r2SCAN predicts that a Te monovacancy (VTe) in ZnTe (M_tot = 1 μ_B at q = +1, M_tot = 0 μ_B at q = 0) (remark: one charge is never the lowest (negative U); one vibration describes it poorly; from an extrapolated curve; such values missed their lab check) has a S (q = +1, from the q = 0 geometry) of 85. HISS predicts that Mg on Zr's site in monoclinic ZrO2 (P21/c) (net spin 0 μB at charge 0 and 1 μB at charge -1) (remark: a lower electronic state was found; one charge is never the lowest (negative U); one vibration describes it poorly; from an extrapolated curve; such values missed their lab check) has a S (q = -1, from the q = 0 geometry) of 120. HSE06 gives a N substitutional on O (NO) in anatase (TiO2) (M_tot = 0 μ_B at q = +7, M_tot = 1 μ_B at q = +6) (remark: it has rearranged away from the named sites; the same atoms are lower as another defect; one charge is never the lowest (negative U); an unsure charge correction; one vibration describes it poorly; such values missed their lab check) a S (q = +7, from the q = +6 geometry) of 65, an effective vibrational energy ħΩ of the charge +7 state along the +7/+6 configuration coordinate of 27 meV and an effective vibrational energy ħΩ of the charge +6 state along the +7/+6 configuration coordinate of 36 meV. HISS predicts that a W substitutional on Al (WAl) in α-Al2O3 (R-3c, no. 167) (M_tot = 0 μ_B at q = -3, M_tot = 1 μ_B at q = -4) (remark: one charge is never the lowest (negative U); an unsure charge correction; one vibration describes it poorly; a lower state was found; such values missed their lab check) has a S (q = -3, from the q = -4 geometry) of 38, an effective vibrational energy ħΩ of the charge -3 state along the -3/-4 configuration coordinate of 42 meV and an effective vibrational energy ħΩ of the charge -4 state along the -3/-4 configuration coordinate of 47 meV. HISS gives Si on Hf's site next to a vacancy of O in HfZrO4 (Pc) (on the O site with 2 Hf + 1 Zr neighbours at a mean 2.11 Å, net spin 0 μB at charge 0 and 1 μB at charge -1, in a metastable form at charge 0) (remark: one vibration describes it poorly; such values missed their lab check) a S (q = 0, from the q = -1 geometry) of 22, an effective vibrational energy ħΩ of the charge 0 state along the 0/-1 configuration coordinate of 44 meV, a S (q = -1, from the q = 0 geometry) of 35 and an effective vibrational energy ħΩ of the charge -1 state along the 0/-1 configuration coordinate of 28 meV. HSE06 predicts that As on O's site in bixbyite In2O3 (Ia-3) (net spin 0 μB at charge +3 and 1 μB at charge +2, in a metastable form at charge +3) (remark: it has rearranged away from the named sites; a lower electronic state was found; one charge is never the lowest (negative U); one vibration describes it poorly; from an extrapolated curve; such values missed their lab check) has a S (q = +2, from the q = +3 geometry) of 48. HSE06 predicts that B on N's site in h-BN (P63/mmc) (net spin 1 μB at charge +1 and 0 μB at charge 0) (remark: one vibration describes it poorly; such values missed their lab check) has a S (q = +1, from the q = 0 geometry) of 22, an effective vibrational energy ħΩ of the charge +1 state along the +1/0 configuration coordinate of 30 meV, a S (q = 0, from the q = +1 geometry) of 83, an effective vibrational energy ħΩ of the charge 0 state along the +1/0 configuration coordinate of 15 meV and an emission FWHM at 0 K for electron capture in charge state +1 of 0.38 eV. HISS predicts that a Se-on-Zn antisite defect (SeZn) in ZnSe (M_tot = 0 μ_B at q = 0, M_tot = 1 μ_B at q = -1) (remark: a lower electronic state was found; one vibration describes it poorly; such values missed their lab check) has a S (q = 0, from the q = -1 geometry) of 83, an effective vibrational energy ħΩ of the charge 0 state along the 0/-1 configuration coordinate of 13 meV, a S (q = -1, from the q = 0 geometry) of 100, an effective vibrational energy ħΩ of the charge -1 state along the 0/-1 configuration coordinate of 11 meV and a full width at half maximum of the emission band at 0 K for hole capture at charge -1 of 0.26 eV.